First-principles data

Task: estimate the LAK on r2SCAN geometries result for an O atom (bonded to 3 In and 1 Zn at 1.95 to 2.45 Å) in a-InGaZnO4 (cooling rate 3 K/ps) (defect-free quenched configuration #2) (remark: such values missed their lab check; a learned potential made the glass).
Answer: quadrupole coupling C_Q of ¹⁷O -2.64 MHz

Task: estimate the r2SCAN on HSE06 geometries result for Ti on Si's site next to a vacancy of Si in 4H-SiC (space group P63mc) (4H polytype, charge -3, spin 1/2, on the hexagonal site of Si and the quasi-cubic site of Si, about C1 symmetry, nucleus: C with 4 Si at 1.88 to 1.91 Å, 2.92 Å from the atom with the most spin).
Answer: net spin on the atom (in its Voronoi cell) 0.034 electrons

Q: What does PBEsol on HSE06 geometries give for interstitial Mo (Mo_{i}) in m-HfO2 (charge -3, spin 1/2, about C1 symmetry, nucleus: Hf with 7 O at 2.06 to 2.34 Å and 1 Mo at 2.73 Å, 2.73 Å from the atom with the most spin) (remark: hardly checked against measurements for such a metal; this charge is never the stable one; the orbital term is left out, and may be large; the isotropic part lacks core polarization)?
A: The isotropic ¹⁷⁷Hf hyperfine coupling a is 30.5 MHz and the axial ¹⁷⁷Hf hyperfine coupling b (A∥ = a + 2b) is 2.61 MHz.

Task: estimate the r2SCAN result for Si_Ni substitutional defect at the coincidence-site interface of NiAl(110) and Ta-terminated WC-structured TaN(0001) (Γ = 1/1.51 atoms/nm², 13:20 interface supercell, twisted by 16.1°, TaN lattice strained 1.5% and -0.6%) (remark: this method missed its lab check; an idealized interface, with no sites tried inside the TaN; the host has moments that may be an artifact; the conductor would break within itself first).
Answer: Rice-Wang change in the work of separation per solute atom (negative if embrittling) (solute on the NiAl fracture surface) -0.02 eV and change in the work of separation per area (solute on the NiAl fracture surface) 0.00 J/m²

Task: estimate the HSE06-D3(BJ)//r2SCAN+rVV10 result for the reaction Ga(CH3)2* → GaCH3* + CH3(g) (desorption of a radical) at a surface P atom on otherwise adsorbate-free InP(110) surface (surface supercell of 1.47 nm²) (remark: not checked against measurements; includes a rearrangement of the surface).
Answer: desorption energy 3.05 eV

Task: estimate the DD-RSH-CAM result for a Se-for-O substitution (SeO) in rutile O2Sn (space group P4_2/mnm) (remark: an unsure finite-size correction; the host's gap may be too wide).
Answer: transition level above valence band (+6/+4) 1.81 eV

Task: estimate the r2SCAN result for a Zn atom (bonded to 4 O; 2.45 Å from the defect) at interstitial H (charge +1; as a hydroxyl; nearest metals Zn at 2.3 Å, Zn at 2.4 Å, In at 2.4 Å, Zn at 2.4 Å and In at 2.8 Å) in amorphous In-Zn mixed oxide with a molar In-to-Zn ratio of 1:2 (remark: such values missed their lab check; a learned potential made the glass).
Answer: quadrupole coupling C_Q of ⁶⁷Zn -26.9 MHz and field-gradient asymmetry η 0.51

Q: What does HSE06 give for wurtzite AlN containing 25 at.% ytterbium relative to total cations (stress-free, Al36Yb12N48 SQS supercell, one configuration)?
A: The longitudinal sound speed along c at open circuit is 7.39 km/s.

Q: What does PBEsol give for B4Rh5Sr2 (space group Fmmm) (r2SCAN-optimized geometry with lattice parameters a < b < c)?
A: The ballistic conductance per area (across the (111) plane) is 0.402 ×10¹⁵ S/m².

Task: estimate the r2SCAN+rVV10 result for a top Ni atom (originally bonded to 5 Cl) carrying 2 CO on (10-14)-oriented NiCl2 surface (cell area 1.44 nm²).
Answer: Bader charge of the Ni atom 1.11 e, total Bader charge of the ligands 0.02 e, outward displacement of the Ni atom 0.29 Å, length of the Ni atom's shortest bond to the surface 2.38 Å and number of the Ni atom's remaining bonds to the surface 4

Q: What does HISS give for a Si vacancy with added 3 H near the interface of HfO2/SiO2 on Si0.75Ge0.25(001) strained to Si (depth 3.1 Å in Si0.75Ge0.25 from interface 1, upper Si0.75Ge0.25(001)/SiO2 interface) (remark: one site in one model; the defect moves or rebonds away from this site; an unsure charge correction; not checked against measurements)?
A: The binding energy (positive if bound) relative to 3 free H atoms (Fermi level at the VBM of Si0.75Ge0.25) is 8.77 eV, the binding energy (positive if bound) relative to 3 free H atoms (Fermi level at mid-gap of Si0.75Ge0.25) is 6.35 eV and the binding energy (positive if bound) relative to 3 free H atoms (Fermi level at the CBM of Si0.75Ge0.25) is 4.20 eV.

Task: estimate the harmonic transition-state theory on optB88-vdW//rev-vdW-DF2 result for P2(a) → 2 P(a), Al3Sc(111), Al/Sc termination (remark: the same calculation in rev-vdW-DF2 missed its lab check on barriers).
Answer: log10 of the forward rate constant in s⁻¹ (200 °C) 8.6, log10 of the forward rate constant in s⁻¹ (300 °C) 9.3, log10 of the forward rate constant in s⁻¹ (400 °C) 9.8 and log10 of the backward rate constant in s⁻¹ (300 °C, per site at unit coverages) 3.7

Q: What does r2SCAN ΔSCF on r2SCAN+rVV10 geometries give for a surface Mo atom (bonded to 10 Mo, and to N of the adsorbate; 0.1 Å above the adsorbate-free surface's top heavy atom; one of 2 alike) beside intact adsorbed NH2 on bare Mo(110) (coverage 0.89 per nm²)?
A: The core-level Mo 3d5/2 binding energy (from the Fermi level, calibrated to one measured line) is 227.83 eV, the core-level Mo 3d5/2 binding-energy shift (relative to the substrate's own line) is -0.07 eV, the initial-state part of the Mo 3d5/2 shift (relative to the substrate's own line) is 0.05 eV and the final-state (screening) part of the Mo 3d5/2 shift (relative to the substrate's own line) is -0.12 eV.

Q: What does r2SCAN give for an O atom (bonded to 2 In and 2 Zn; 2.94 Å from the defect) at an O vacancy holding one H (charge +1; as H on metal; the missing O was bonded to 2 In and 2 Zn; nearest metals Zn at 2.0 Å, In at 2.2 Å, In at 2.2 Å, Zn at 2.5 Å and Zn at 3.5 Å) in amorphous 2:1:1 indium-gallium-zinc oxide (remark: such values missed their lab check; a learned potential made the glass)?
A: The quadrupole coupling C_Q of ¹⁷O is -1.98 MHz and the field-gradient asymmetry η is 0.83.

Task: estimate the r2SCAN-D4/SMD//B3LYP-D4 with no outer waters result for the aqueous half-reaction [MnO3(OH)] + H⁺ + e⁻ ⇌ [MnO2(OH)2] (remark: the same calculation in ωB97M-V/SMD missed its lab check; the method's mean absolute error on like measurements is 0.26 V).
Answer: standard reduction potential vs SHE 1.25 V

Q: What does r2SCAN give for O-deficient monoclinic Hf0.5Zr0.5O2 (P21/c) with 3.12% of O sites vacant and uncompensated (film constrained in plane to the (001) net of the polar phase, biaxially strained by 0%, own lowest-energy orientation, alloy modeled by one Hf16Zr16O62 SQS) (remark: not checked against measurements)?
A: The shortest edge of the pseudocubic cell is 5.052 Å, the middle edge of the pseudocubic cell is 5.261 Å and the longest edge of the pseudocubic cell is 5.273 Å.

Task: estimate the r2SCAN+rVV10 result for TiO2:Ba (rutile, 1 Ba_Ti + 1 V_O in 16 f.u.) (lowest in energy of the arrangements tried, relaxed to σ_ij = 0, P1 space group, indexed on the ideal rutile cell with a ≤ b) (remark: not checked against measurements; the rutile cell is partly reconstructed; the rutile cell can't hold a distortion that may lower it; the cell is polar, so this may be a frozen ferroelectric's response; undoped rutile TiO2 comes out much too soft; includes local shifts around the defects).
Answer: ionic polarization from formal charges 39.5 μC/cm²

Q: What does r2SCAN+rVV10//rev-vdW-DF2 give for CH3NH2* → CH2NH2* + H* on the Si-terminated NbSi2(10-12) surface (remark: not checked against measurements; the surface itself rearranges)?
A: The reaction energy (each species adsorbed separately) is -0.27 eV.

Q: What does r2SCAN-D4/SMD//B3LYP-D4 give for the aqueous cleavage of the Si-O bond of SiH-O at a corner of the cage Si4O6, whose other corners bear H (a cluster model of hydrogen silsesquioxane) by HF2⁻ (3 added explicit waters, c(etchant) = 1 mol/L, along the associative path) (remark: this method missed its lab check; the change with temperature is unreliable; rough, as its top isn't a saddle)?
A: The log10 of the Eyring rate per bond in s⁻¹ (80 °C, 1 mol/L of etchant) is 6.9.

Task: estimate the transition-state theory on rev-vdW-DF2//r2SCAN+rVV10 result for the reaction O-H* + Hf(NMe2)4 → O-Hf(NMe2)3* + HNMe2 (Hf(NMe2)4 = tetrakis(dimethylamido)hafnium) at a full inhibitor layer of acetic acid (bound by AcOH + OH* → C2H3O2* + H2O; 4.1 per nm²), less one molecule per cell, on amorphous TiO2 with 4.1 OH/nm² (1.46 nm² supercell, gas pressure 10 Pa) (remark: not checked against measurements; from a constrained structure, not a true saddle; one patch of a glass that a learned potential made; with estimated vibrations).
Answer: log10 of the reverse rate constant in s⁻¹ (250 °C) 3.5 and log10 of the reaction probability per collision (250 °C) -0.7

Q: What does LDA give for charge-compensated Mn-doped tetragonal Hf0.5Zr0.5O2 (P42/nmc) with Mn on 6.25% of cation sites and vacancies on 3.12% of O sites (stress-free, Hf15Zr15Mn2O62 SQS supercell, one configuration) (remark: the same calculation in r2SCAN+rVV10 missed its lab check)?
A: The mean static permittivity (at fixed strain) is 39.0, the lowest principal static permittivity (at fixed strain) is 22.1, the middle principal static permittivity (at fixed strain) is 41.7 and the highest principal static permittivity (at fixed strain) is 53.2.

Q: What does rev-vdW-DF2 give for the RhI3 adsorbate on Rh(111)?
A: The zero-point energy change on adsorption is 0.02 eV, the net Bader charge on the adsorbate is -0.04 e, the work function change on adsorption (one adsorbate per 1.01 nm²) is -0.86 eV and the highest harmonic wavenumber of the adsorbate is 160 cm-1.

Task: estimate the rev-vdW-DF2//r2SCAN+rVV10 result for the reaction N-H* + MoCl5 → N-MoCl4* + HCl at a full inhibitor layer of trichloro(propyl)silane (bound by Si(nPr)Cl3 + H* → SiC3H7Cl2* + HCl; 2.6 per nm²) on amorphous Si3N4 with 4.3×10¹⁴ cm⁻² NH2 and 4.3×10¹⁴ cm⁻² NH (supercell area of 1.16 nm²) (remark: not checked against measurements; from a constrained structure, not a true saddle; its edge-sharing tetrahedra may be unusually reactive; one patch of a glass that a learned potential made; the slab has a lower form).
Answer: transition-state energy (relative to the separated reactants) 1.23 eV, activation barrier (from the adsorbed state) 1.90 eV and shift of the transition-state energy by the inhibitor (inhibited less uninhibited surface, each at its best site) 2.07 eV

Task: estimate the transition-state theory on optB88-vdW//r2SCAN+rVV10 result for the reaction Mo(NtBu)2(NMe2)2 → Mo(NtBu)2(NMe2)* + NMe2* (Mo(NtBu)2(NMe2)2 = bis(tert-butylimido)bis(dimethylamido)molybdenum) at a full inhibitor layer of 3-hexyne (bound by hexyne → C6H9* + ½ H2; 3.4 per nm²) on clean W(110) surface (1.48 nm² supercell, gas pressure 10 Pa) (remark: not checked against measurements; a higher saddle may lie on the way; its electronic state is in doubt; with estimated vibrations).
Answer: Arrhenius activation energy of the reaction from the adsorbed state (250 °C) 4.05 eV, log10 of the rate constant of the reaction from the adsorbed state in s⁻¹ (250 °C) -29.8 and log10 of the forward rate per site in s⁻¹, ignoring the reverse reaction (250 °C) -36.1